Computed values

* La2NiZn (Fm-3m): optB88-vdW volume 23.9 Å³ per atom
* Cd3ZnS3Se (R3m): DFT (LDA) volume 23.3 Å³ per atom
* F2 O6 P2 Te1 (P3̄), -1% equibiaxial strain in (0001): rVV10 energy relative to the unstrained cell 0.442 meV/atom, mean in-plane stress, positive in tension -0.495 GPa
* Cd3 Ga2 (P3̄m1), using the Ag₃Ga₂ cell parameters: MS-B86bl (remark: doubtful) density of states within about 0.2 eV of the Fermi level 0.320 states/eV per atom
* S1 Te1 Ti1 (P3̄m1), -4.5% equibiaxial strain in (0001): hybrid DFT (HSE06) calculated band gap 0.00 eV
* CoNi3 (R-3m): DFT (r2SCAN) volume 10.6 Å³ per atom
* B2 S3 (Cmc2₁): r2SCAN+D3(BJ) (remark: without LO-TO splitting) top optical phonon 726 cm⁻¹
* ordered Sc₀.₂₅Al₀.₇₅N (Amm2), (010) plane strained biaxially by +2%, remaining dimensions unchanged: WC calculated smallest direct gap 3.058 eV
* Ca1 O4 W1 (I4₁/a): B3LYP calculated band gap 5.98 eV
* As1 Nb1 P1 Ta1 (Cm): hybrid DFT (HSE06) calculated band gap 0.00 eV
* Co1 Nb2 Ti1 (Imm2): DFT (r2SCAN) lowest optical phonon at the zone centre (negative if imaginary) 137.0 cm⁻¹
* C1 Ta1 Ti1 (P31m): DFT (r2SCAN) density of states within about 0.2 eV of the Fermi level 0.656 states/eV per atom
* rhombohedral WS₂, +6.75% [112̄0]/[0001] shear strain: GFN1-xTB (tight binding) (remark: doubtful: it relaxed to a cell whose proportions differ from the given one's by over 8%) energy relative to the unstrained cell 3.490 meV/atom, shear stress 0.980 GPa
* Cu1 Ru1 Zn2 (Fm3̄m): DFT (r2SCAN) density of states within about 0.2 eV of the Fermi level 0.281 states/eV per atom, mean Fermi velocity 6.489 10⁵ m/s, Drude plasma energy (mean over directions) 5.103 eV, resistivity times mean free path, ρλ (mean over directions) 13.64 10⁻¹⁶ Ω m²
* Al2 Sr1 Te4 (I422): DFT-PBEsol elastic constant C33 74.55 GPa, elastic constant C44 20.62 GPa, Poisson's ratio (Hill average) 0.244, longitudinal speed of sound in a polycrystal 3.256 km/s, transverse speed of sound in a polycrystal 1.893 km/s, elastic Debye temperature 196.9 K
* Mo2 V3 (Fmmm): GAM density of states within about 0.4 eV of the Fermi level 1.146 states/eV per atom